Calculated properties

Formula & System & Method & Remark & Result \\
\hline
non-crystalline In-Zn oxide of metal composition In:Zn = 1:2 & O atom (bonded to 2 In and 2 Zn; 2.63 Å from the defect) at an O vacancy holding two H (charge +2; as one H on metal and a hydroxyl; the missing O was bonded to 2 In and 2 Zn; nearest metals In at 2.1 Å, Zn at 2.1 Å, Zn at 2.4 Å, In at 2.8 Å and Zn at 3.0 Å) & LAK on r²SCAN geometries & such values missed their lab check; a learned potential made the glass & ¹⁷O NMR quadrupolar coupling parameter C_Q 2.09 MHz \\
amorphous In-Ga oxide (In:Ga = 3:1) & O atom (bonded to 3 In and 1 Ga; 3.01 Å from the defect) at interstitial H (charge -1; as H on metal; nearest metals Ga at 1.7 Å, In at 2.3 Å, Ga at 2.9 Å, Ga at 3.2 Å and In at 3.3 Å) & HSE06 on r²SCAN geometries & such values missed their lab check; a learned potential made the glass; usually not the lowest form at this charge; the sign means little, as η is near 1 & ¹⁷O NMR quadrupolar coupling parameter C_Q -1.74 MHz \\
non-crystalline Ga-Zn oxide of metal composition Ga:Zn = 2:1 & O atom (bonded to 2 Ga and 1 Zn at 1.84 to 1.97 Å) (the higher in coupling of 2 such), undefected host, quenched structure no. 6 & LAK on r²SCAN geometries & such values missed their lab check; a learned potential made the glass & ¹⁷O NMR quadrupolar coupling parameter C_Q 5.06 MHz \\
non-crystalline In-Zn oxide of metal composition In:Zn = 1:5 & O atom (bonded to 2 In and 2 Zn; 2.98 Å from the defect) at interstitial H (charge +1; as a hydroxyl; nearest metals Zn at 2.4 Å, Zn at 2.4 Å, Zn at 2.5 Å, Zn at 2.6 Å and Zn at 2.7 Å) & DFT (r2SCAN) & such values missed their lab check; a learned potential made the glass; includes a lasting rearrangement of the glass & ¹⁷O NMR quadrupolar coupling parameter C_Q -2.24 MHz; η$_Q$ 0.70 \\
non-crystalline In-Zn oxide of metal composition In:Zn = 1:3 & O atom (bonded to 1 In and 3 Zn; 3.04 Å from the defect) at an O vacancy (charge +2; the missing O was bonded to 2 In and 2 Zn; nearest metals Zn at 2.3 Å, Zn at 2.4 Å, In at 2.5 Å, In at 2.6 Å and Zn at 2.9 Å) & DFT (r2SCAN) & such values missed their lab check; a learned potential made the glass; the sign means little, as η is near 1 & ¹⁷O NMR quadrupolar coupling parameter C_Q -2.26 MHz; η$_Q$ 0.99 \\
amorphous Ga-Zn oxide (Ga:Zn = 1:2) & O atom (bonded to 2 Ga and 1 Zn; to 2 Ga and 2 Zn without the defect; 3.00 Å from the defect) at interstitial H (charge -1; as H on metal; nearest metals Zn at 1.6 Å, Zn at 2.0 Å, Zn at 2.4 Å, Ga at 2.5 Å and Ga at 2.9 Å) & LAK on r²SCAN geometries & such values missed their lab check; a learned potential made the glass; usually not the lowest form at this charge; includes a lasting rearrangement of the glass & ¹⁷O NMR quadrupolar coupling parameter C_Q 4.71 MHz \\
amorphous In-Ga oxide (In:Ga = 1:5) & O atom (bonded to 1 In and 2 Ga; 3.66 Å from the defect) at interstitial H (charge +1; as a hydroxyl; nearest metals Ga at 2.3 Å, Ga at 2.5 Å, Ga at 2.7 Å, In at 2.9 Å and In at 3.1 Å) & LAK on r²SCAN geometries & such values missed their lab check; a learned potential made the glass & ¹⁷O NMR quadrupolar coupling parameter C_Q 4.62 MHz \\
non-crystalline In-Zn oxide of metal composition In:Zn = 5:1 & O atom (of a hydroxyl; neighbours Zn at 1.97 Å (which has 3 O), In at 2.13 Å (6 O), In at 2.36 Å (6 O); H at 1.048 Å; 1.05 Å from the defect) at interstitial H (charge -1; as a hydroxyl; nearest metals Zn at 2.4 Å, In at 2.6 Å, In at 2.6 Å, In at 2.7 Å and In at 2.9 Å) & HSE06 on r²SCAN geometries & such values missed their lab check; a learned potential made the glass; metals trap two of the electrons, and in HSE06 such forms are almost never as stable as charge +1; includes a lasting rearrangement of the glass; the sign means little, as η is near 1 & ¹⁷O NMR quadrupolar coupling parameter C_Q 1.63 MHz; η$_Q$ 0.68 \\
amorphous-phase Ga$_2$O$_3$ & O atom (bonded to 3 Ga at 1.80 to 1.96 Å), undefected host, quenched structure no. 5 & r²SCAN with semicore states & such values missed their lab check; a learned potential made the glass & ¹⁷O NMR quadrupolar coupling parameter C_Q 5.52 MHz \\
amorphous In-Ga-Zn oxide (In:Ga:Zn = 1:1:2) & O atom (bonded to 4 Zn; 3.57 Å from the defect) at an O vacancy with one H 3.1 Å away (charge -1; as H on metal; the missing O was bonded to 1 In, 1 Ga and 2 Zn; the metals nearest to the vacant site are In at 1.7 Å, In at 2.1 Å, Zn at 2.2 Å, Ga at 2.7 Å and Zn at 3.2 Å) & DFT (r2SCAN) & such values missed their lab check; a learned potential made the glass; metals trap two of the electrons, and in HSE06 such forms are almost never as stable as charge +1; includes a lasting rearrangement of the glass & ¹⁷O NMR quadrupolar coupling parameter C_Q 5.44 MHz; η$_Q$ 0.32 \\
a-InGaZnO (In:Ga:Zn = 5:1:6) & O atom (bonded to 1 In and 3 Zn; 3.12 Å from the defect) at an O vacancy holding two H (charge 0; as two H on metals; the missing O was bonded to 4 Zn; nearest metals Zn at 1.9 Å, Zn at 1.9 Å, Zn at 1.9 Å, Zn at 2.2 Å and Ga at 3.5 Å) & HSE06 on r²SCAN geometries & such values missed their lab check; a learned potential made the glass & ¹⁷O NMR quadrupolar coupling parameter C_Q -1.27 MHz \\
amorphous In-Ga oxide (In:Ga = 1:2) & O atom (bonded to 2 Ga at 1.81 to 1.86 Å), defect-free, quenched sample 8 & LAK on r²SCAN geometries & such values missed their lab check; a learned potential made the glass & ¹⁷O NMR quadrupolar coupling parameter C_Q 4.12 MHz \\
amorphous-phase In$_2$O$_3$ & O atom (bonded to 4 In; 3.54 Å from the defect) at two interstitial H from a split H2 (charge 0; as one H on metal and a hydroxyl; the metals nearest to either H are In at 1.7 Å, In at 2.7 Å, In at 2.8 Å, In at 2.9 Å and In at 3.2 Å) & DFT (r2SCAN) & such values missed their lab check; a learned potential made the glass; includes a lasting rearrangement of the glass & ¹⁷O NMR quadrupolar coupling parameter C_Q 2.43 MHz; η$_Q$ 0.29 \\
non-crystalline In-Zn oxide of metal composition In:Zn = 2:1 & O atom (bonded to 2 In and 2 Zn at 1.95 to 2.14 Å), undefected host, quenched structure no. 8 & r²SCAN with semicore states & such values missed their lab check; a learned potential made the glass & ¹⁷O NMR quadrupolar coupling parameter C_Q 1.34 MHz \\
amorphous In-Ga oxide (In:Ga = 1:1) & O atom (bonded to 1 In and 2 Ga; 2.88 Å from the defect) at interstitial H (charge -1; as a hydroxyl; nearest metals Ga at 2.3 Å, In at 2.6 Å, In at 2.7 Å, Ga at 2.7 Å and Ga at 2.7 Å) & DFT (r2SCAN) & such values missed their lab check; a learned potential made the glass; metals trap two of the electrons, and in HSE06 such forms are almost never as stable as charge +1; includes a lasting rearrangement of the glass & ¹⁷O NMR quadrupolar coupling parameter C_Q 6.06 MHz; η$_Q$ 0.44 \\
a-InGaZnO (In:Ga:Zn = 1:1:4) & O atom (bonded to 2 In and 2 Zn; 2.92 Å from the defect) at interstitial H (charge -1; as H on metal; nearest metals Zn at 1.6 Å, Zn at 1.7 Å, Ga at 3.0 Å, Ga at 3.1 Å and Zn at 3.6 Å) & LAK on r²SCAN geometries & such values missed their lab check; a learned potential made the glass; usually not the lowest form at this charge & ¹⁷O NMR quadrupolar coupling parameter C_Q -1.84 MHz \\
a-InGaZnO (In:Ga:Zn = 1:3:2) & O atom (bonded to 1 In, 2 Ga and 1 Zn at 1.88 to 2.29 Å), undefected host, quenched structure no. 6 & LAK on r²SCAN geometries & such values missed their lab check; a learned potential made the glass & ¹⁷O NMR quadrupolar coupling parameter C_Q 2.60 MHz \\
a-InGaZnO (In:Ga:Zn = 4:1:1) & O atom (bonded to 2 In, 1 Ga and 1 Zn; 3.99 Å from the defect) at interstitial H (charge -1; as a hydroxyl; nearest metals Zn at 2.5 Å, In at 2.5 Å, In at 2.7 Å, In at 2.8 Å and In at 3.0 Å) & LAK on r²SCAN geometries & such values missed their lab check; a learned potential made the glass; metals trap two of the electrons, and in HSE06 such forms are almost never as stable as charge +1; includes a lasting rearrangement of the glass & ¹⁷O NMR quadrupolar coupling parameter C_Q -2.19 MHz \\
non-crystalline Ga-Zn oxide of metal composition Ga:Zn = 5:1 & O atom (bonded to 3 Ga; 3.92 Å from the defect) at interstitial H (charge +1; as a hydroxyl; nearest metals Ga at 2.3 Å, Ga at 2.3 Å, Ga at 2.5 Å, Ga at 3.3 Å and Ga at 3.3 Å) & HSE06 on r²SCAN geometries & such values missed their lab check; a learned potential made the glass & ¹⁷O NMR quadrupolar coupling parameter C_Q 4.68 MHz \\
non-crystalline Ga-Zn oxide of metal composition Ga:Zn = 1:5 & O atom (bonded to 4 Zn; 3.08 Å from the defect) at an O vacancy (charge 0; the missing O was bonded to 1 Ga and 3 Zn; nearest metals Zn at 1.5 Å, Zn at 1.6 Å, Zn at 1.6 Å, Ga at 2.6 Å and Zn at 3.2 Å) & HSE06 on r²SCAN geometries & such values missed their lab check; a learned potential made the glass & ¹⁷O NMR quadrupolar coupling parameter C_Q -1.98 MHz \\
non-crystalline Ga-Zn oxide of metal composition Ga:Zn = 1:1 & O atom (bonded to 2 Ga and 1 Zn; 2.70 Å from the defect) at interstitial H (charge -1; as a hydroxyl; nearest metals Zn at 2.2 Å, Zn at 2.3 Å, Ga at 2.4 Å, Ga at 2.5 Å and Zn at 2.6 Å) & DFT (r2SCAN) & such values missed their lab check; a learned potential made the glass; metals trap two of the electrons; includes a lasting rearrangement of the glass; the sign means little, as η is near 1 & ¹⁷O NMR quadrupolar coupling parameter C_Q -5.17 MHz; η$_Q$ 0.95 \\
amorphous InGaZnO4 (cooled at 3 K/ps) & O atom (of a hydroxyl; neighbours Ga at 1.84 Å (which has 4 O), Zn at 2.02 Å (5 O); H at 0.983 Å; 0.98 Å from the defect) at interstitial H (charge +1; as a hydroxyl; nearest metals Ga at 2.4 Å, Zn at 2.5 Å, In at 2.9 Å, Zn at 3.0 Å and Ga at 3.3 Å) & HSE06 on r²SCAN geometries & such values missed their lab check; a learned potential made the glass & ¹⁷O NMR quadrupolar coupling parameter C_Q 7.55 MHz; η$_Q$ 0.58 \\
a-InGaZnO (In:Ga:Zn = 2:1:3) & O atom (bonded to 2 In and 1 Zn; 3.80 Å from the defect) at interstitial H (charge +1; as a hydroxyl; nearest metals In at 2.5 Å, Zn at 2.6 Å, In at 2.6 Å, Zn at 2.7 Å and Zn at 2.8 Å) & HSE06 on r²SCAN geometries & such values missed their lab check; a learned potential made the glass & ¹⁷O NMR quadrupolar coupling parameter C_Q 6.00 MHz \\
non-crystalline In-Ga oxide of metal composition In:Ga = 2:1 & O atom (bonded to 2 In and 2 Ga; 3.35 Å from the defect) at an O vacancy (charge +2; the missing O was bonded to 2 In and 1 Ga; nearest metals Ga at 2.6 Å, In at 2.6 Å, In at 2.8 Å, In at 3.2 Å and In at 3.4 Å) & HSE06 on r²SCAN geometries & such values missed their lab check; a learned potential made the glass; includes a lasting rearrangement of the glass & ¹⁷O NMR quadrupolar coupling parameter C_Q 2.72 MHz \\
a-InGaZnO (In:Ga:Zn = 2:1:2) & O atom (bonded to 1 In, 1 Ga and 1 Zn at 1.80 to 2.10 Å), undefected host, quenched structure no. 5 & LAK on r²SCAN geometries & such values missed their lab check; a learned potential made the glass; the sign means little, as η is near 1 & ¹⁷O NMR quadrupolar coupling parameter C_Q -3.21 MHz \\
a-InGaZnO (In:Ga:Zn = 2:3:1) & O atom (bonded to 2 In and 2 Ga; 2.65 Å from the defect) at an O vacancy holding one H (charge +1; as H on metal; the missing O was bonded to 2 In and 2 Ga; nearest metals Ga at 1.9 Å, Ga at 2.4 Å, In at 2.4 Å, In at 2.8 Å and In at 3.4 Å) & LAK on r²SCAN geometries & such values missed their lab check; a learned potential made the glass & ¹⁷O NMR quadrupolar coupling parameter C_Q -2.97 MHz \\
a-InGaZnO (In:Ga:Zn = 3:2:1) & O atom (bonded to 3 In and 1 Zn at 2.03 to 2.22 Å), undefected host, quenched structure no. 5 & r²SCAN with semicore states & such values missed their lab check; a learned potential made the glass & ¹⁷O NMR quadrupolar coupling parameter C_Q -2.37 MHz \\
amorphous In-Ga-Zn oxide (In:Ga:Zn = 4:2:3) & O atom (bonded to 3 In and 1 Zn; 3.06 Å from the defect) at an O vacancy with one H 2.2 Å away (charge -1; as H on metal; the missing O was bonded to 2 In and 2 Ga; the metals nearest to the vacant site are In at 1.5 Å, Zn at 1.7 Å, In at 2.3 Å, Ga at 2.8 Å and Ga at 3.7 Å) & LAK on r²SCAN geometries & such values missed their lab check; a learned potential made the glass; metals trap two of the electrons, and in HSE06 such forms are almost never as stable as charge +1 & ¹⁷O NMR quadrupolar coupling parameter C_Q 1.86 MHz \\
amorphous In-Zn oxide (In:Zn = 1:1) & O atom (bonded to 2 In and 2 Zn at 2.00 to 2.21 Å), defect-free, quenched sample 5 & r²SCAN with semicore states & such values missed their lab check; a learned potential made the glass & ¹⁷O NMR quadrupolar coupling parameter C_Q 1.27 MHz \\
amorphous In-Ga-Zn oxide (In:Ga:Zn = 1:4:1) & O atom (bonded to 1 In and 3 Ga; 3.71 Å from the defect) at interstitial H (charge +1; as a hydroxyl; nearest metals Ga at 2.3 Å, Zn at 2.3 Å, Ga at 2.4 Å, Ga at 2.5 Å and In at 2.8 Å) & DFT (r2SCAN) & such values missed their lab check; a learned potential made the glass & ¹⁷O NMR quadrupolar coupling parameter C_Q 1.58 MHz; η$_Q$ 0.73 \\
a-InGaZnO (In:Ga:Zn = 1:2:1) & O atom (bonded to 1 In and 2 Ga; 2.91 Å from the defect) at an O vacancy (charge 0; the missing O was bonded to 1 In and 3 Ga; nearest metals Ga at 1.4 Å, In at 2.0 Å, Ga at 2.3 Å, Ga at 2.6 Å and Ga at 3.5 Å) & DFT (r2SCAN) & such values missed their lab check; a learned potential made the glass & ¹⁷O NMR quadrupolar coupling parameter C_Q 4.37 MHz; η$_Q$ 0.52 \\
a-InGaZnO (In:Ga:Zn = 3:1:2) & O atom (bonded to 1 In, 1 Ga and 1 Zn; 2.93 Å from the defect) at an O vacancy with one H 4.4 Å away (charge -1; as H on metal; the missing O was bonded to 3 In; the metals nearest to the vacant site are In at 1.5 Å, In at 2.2 Å, Ga at 2.5 Å, In at 2.7 Å and In at 3.5 Å) & HSE06 on r²SCAN geometries & such values missed their lab check; a learned potential made the glass; it may ionize in a larger cell; metals trap two of the electrons, and in HSE06 such forms are almost never as stable as charge +1; includes a lasting rearrangement of the glass; the sign means little, as η is near 1 & ¹⁷O NMR quadrupolar coupling parameter C_Q -3.77 MHz \\